crystal; space group; functional; result
CrPbNaF6; No. 163; r2SCAN+U; "Cr–F nearest-neighbor distance 1.92 angstrom; Na–F nearest-neighbor distance 2.26 angstrom; Pb–F nearest-neighbor distance 2.47 angstrom"
ZnSiP; No. 8; r2SCAN+rVV10; "Drude plasma energy ħΩ_p 0.70 eV; rms band velocity at the Fermi level 3.44 ×10⁵ m/s; ρ0 × λ 356 ×10⁻¹⁶ Ω m²; smallest principal plasma frequency 0.47 eV; maximum Drude plasma frequency 0.97 eV; ρ0λ along the best axis 206 ×10⁻¹⁶ Ω m²"